Computed values

Q: What does r²SCAN with HSE06 band edges give for the Ti self-interstitial in ordered inverse spinel magnesium orthotitanate (in the growth that favours it most)?
A: The formation energy (EF = Eg/2) is -2.23 eV.